ceria (CeO$_{2}$) (space group Fm$\bar{3}$m) / DFT-LDA / theoretical band gap: 1.86 eV; vs experimental value: band gap 3.2 eV (cubic)
NaAg$_{4}$Br$_{5}$ (space group I4/mmm), +1.6% biaxial strain parallel to (001) / vdW-DF-C09 / theoretical band gap: 0.95 eV
CaZn3Ge (space group P4mm) / HSE06 hybrid DFT / theoretical band gap: 0.00 eV
AgGaGeS$_{4}$ (AGGS) (space group I$\bar{4}$) / DD-r²SCANH / theoretical band gap: 3.52 eV; vs experimental value: AgGaGeS4 (Fdd2): band gap 2.8 eV
CsNbO3 (space group R3m), on the lattice of TlNbO3 / WC / theoretical band gap: 2.55 eV
Ga$_{3}$AlAs$_{3}$Sb (space group R3m) / r2SCAN meta-GGA / theoretical band gap: 0.32 eV
VPd$_{2}$Au (space group P4/mmm), uniaxial strain ε = +1.5% along [100] / rev-vdW-DF2 / theoretical band gap: 0.00 eV
CuAlSSe (space group Cc) / HSE06 hybrid DFT / theoretical band gap: 2.69 eV
FePd$_{2}$Cu (space group P4/mmm), uniaxial strain ε = -0.75% along [001] / HISS (remark: doubtful: it relaxed to a cell whose proportions differ from the given one's by over 8%) / theoretical band gap: 0.00 eV
Cd$_{3}$Hg$_{2}$SeTe$_{4}$ (space group R3m) / DFT-LDA / theoretical band gap: 0.00 eV
SrCo$_{2}$In$_{2}$ (space group I4/mmm) / HSE06 hybrid DFT / theoretical band gap: 0.00 eV
BaAgIn$_{6}$ (space group P4/mmm) / HISS+SOC / theoretical band gap: 0.00 eV